First-principles data

La6TaO12 [R-3] | SevenNet-l3i5 (machine-learned potential) | K0: 119 GPa
Hg3STe2 [Imm2] | PET-OMat-S (machine-learned potential) | K0: 37 GPa
Ga3PAs2 [I-4m2], on the lattice of In3PAs2 | PBEsol | K0: 20 GPa
MnCo2In3 [P4/mmm] | r2SCAN | K0: 78 GPa
Ti3MoCo2Cu2 [P4mm] | HSE06 | K0: 180 GPa
CuCdHgGaS4 [I-4] | PET-OMAD-S (machine-learned potential) | K0: 69 GPa
MgCeNi2P2 [P-3m1] | r2SCAN | K0: 104 GPa
FeCoAl [I4mm] | PBEsol | K0: 166 GPa
GaAl2Bi3 [P3m1], constrained to the GaAl2Sb3 lattice | PET-OMat-S (machine-learned potential) | K0: 60 GPa
Y4Ag3Hg [P4/mmm] | PET-MAD-S 1.6 (machine-learned potential) | K0: 65 GPa
DyMoO4 [I41/amd] | MACE-MPA-0 (machine-learned potential) | K0: 118 GPa
NpPd2Si2 [I4/mmm] | MACE-MPA-0 (machine-learned potential) (remark: not the ground state) | K0: 133 GPa
Hf5SnN8 [F-43m] | PBEsol | K0: 218 GPa
MgCo2O4 [Fd-3m] | PBEsol | K0: 213 GPa
MgScAg2 [P4/mmm], constrained to the MgYAg2 lattice | PBEsol | K0: 46 GPa
Rb2AgCl [Cmcm], on the lattice of Cs2AgCl | SevenNet-0 (machine-learned potential) | K0: 9 GPa
Pd8Mn [I4/mmm] | PBEsol | K0: 192 GPa
HfNi7 [P-6m2] | r2SCAN (remark: doubtful) | K0: 200 GPa
Ba2PdTe [R-3m] | PBEsol | K0: 31 GPa
Co3Pt5 [Pmm2] | SevenNet-0 (machine-learned potential) | K0: 205 GPa
Sc2CoPb [P4/mmm] | MACE-MPA-0 (machine-learned potential) | K0: 74 GPa
ScMnPb [P4/nmm] | LDA | K0: 97 GPa
LiTaO2 [P63/mmc] | MACE-MPA-0 (machine-learned potential) | K0: 172 GPa
SrHg2Sn2 [P21/m] | PET-OMat-S (machine-learned potential) | K0: 39 GPa